Calculations on a neutral Se vacancy (next to 2 Ta and 1 W) in TaWSe4 (Pmma) (24-atom cell, from the pure elements) with r²SCAN+rVV10 yield a formation enthalpy of 2.89 eV. Calculations on a neutral H_i center in Th3P4-type Th3Sb4 (28-atom cell, Sb-rich growth conditions) with DFT-PBEsol (remark: doubtful) yield a formation enthalpy of 0.38 eV. Calculations on a neutral v_S center in Sc4PS4 (I4/m) (36-site supercell, all Δμ = 0 relative to the elemental phases) with r²SCAN+rVV10 yield a formation enthalpy of 4.83 eV. Calculations on a neutral v_Be center in Be2MgP2 (P-3m1) (45-site supercell, all Δμ = 0 relative to the elemental phases) with DFT-PBEsol yield a formation enthalpy of 1.88 eV.